Simulation summary

According to DFT-LDA, IrV<sub>2</sub>HfO<sub>8</sub> (space group #12) (remark: doubtful) has an atomic volume of 10.2 A^3/atom.
At the DFT-LDA level, ZnCdS<sub>2</sub> (space group #187) (P-6m2 before relaxation) shows an atomic volume of 21.1 A^3/atom.
At the r2SCAN meta-GGA level, ZnCd<sub>3</sub>Se<sub>4</sub> (space group #7) shows a conduction-band effective mass of 0.10 m_0.
At the DFT-LDA level, AlRuTaTi (space group #99) shows a formation enthalpy of -0.32 eV per atom.
At the GFN1-xTB (tight binding) level, Ge<sub>7</sub>C (space group #38) shows a lowest Γ-point phonon frequency excluding acoustic modes (imaginary reported as negative) of -95.80 cm-1.
At the DFT (PBE) level, SbRb<sub>3</sub> (space group #225) (same cell size and shape as SbK<sub>3</sub>) shows a lowest Γ-point phonon frequency excluding acoustic modes (imaginary reported as negative) of 57.47 cm-1 and an optical birefringence (extraordinary minus ordinary) of 0.000.
At the r2SCAN meta-GGA level, NiSiAs (space group F-43m) shows a formation enthalpy of -0.07 eV per atom.
At the PET-MAD-S 1.6 (machine-learned potential) level, BaSrTi2O6 (space group R3m) (-1% biaxial strain in the (0001) plane) shows an atomic volume of 12.3 A^3/atom.
At the DFT (PBEsol) level, SbBiO<sub>4</sub> (space group #63) (remark: doubtful) shows a harmonic mean of the directional hole effective masses of 1.141 m_0.
At the PET-OMAD-S (machine-learned potential) level, cubic perovskite NbSrO<sub>3</sub> (uniaxially strained by -1.5% along [110]) shows a ΔE vs. the undeformed cell of 1.561 meV per atom and a σ (uniaxial, tension positive) of -2.551 GPa.
At the r2SCAN meta-GGA level, In<sub>4</sub>Ag<sub>6</sub>AuNi (space group #8) (-2% isotropic strain within the (010) plane) shows a unit cell dimension a of 9.977 Å, a lattice parameter b of 9.868 Å, a c-axis length of 5.021 Å, a mass per unit volume of 10.53 g/cm^3, an average nearest-neighbor distance of 2.815 Å and a minimum first-shell coordination distance d<sub>min</sub> of In of 2.751 Å.
According to r2SCAN+rVV10, Ga4AlAs5 (space group I-4) (-2.4% biaxial strain in the (001) plane) has a calculated bandgap of 1.28 eV. As measured, Al0.2Ga0.8As (alloy, F-43m) has a band gap of 1.7 eV (film, host layers of quantum well solar cell).